{"compound": "bixbyite yttrium oxide", "system": "H-O pair (H_i–O_i), charge 0, spin 1/2, about C1 symmetry, nucleus: Y with 6 O at 2.25 to 2.30 Å, 4.18 Å from the atom with the most spin", "method": "HSE", "remark": "this charge is never the stable one; the isotropic part lacks core polarization", "⁸⁹Y hyperfine A-tensor eigenvalue of smallest magnitude [MHz]": -2.42, "intermediate-magnitude principal value of the ⁸⁹Y hyperfine tensor [MHz]": -2.45, "largest-magnitude principal component of A(⁸⁹Y) [MHz]": -7.57}